First-principles data

hexagonal Zr6TiBi2 (space group P-62m, No. 189) was studied in r2SCAN, where its formation enthalpy equals -0.29 eV/atom.

monoclinic La2ScAl (space group P21/m, No. 11) was studied in r2SCAN, where its L* equals 81, its color coordinate a* equals 0.00, its CIELAB yellow-blue coordinate b* equals 0.00 and its CIELAB chroma equals 0.00.